DFT results

formula & system & functional & remark & binding energy (positive if bound) relative to 2 separate atoms of interstitial H 5.8 Å into the amorphous Al2O3 (Fermi level at the VBM of Ge) [eV] \\
\hline
O vacancy with 2 H atoms added near the interface between Al$_2$O$_3$ and Ge(001) & in amorphous Al$_2$O$_3$, 0.4 Å from interface 1, where the upper (001) face of Ge meets Al$_2$O$_3$ & HSE06 hybrid DFT & one site in one model; includes a wider rearrangement of the stack; its rebonding leaves an atom further out short of a bond; not checked against measurements & -1.18 \\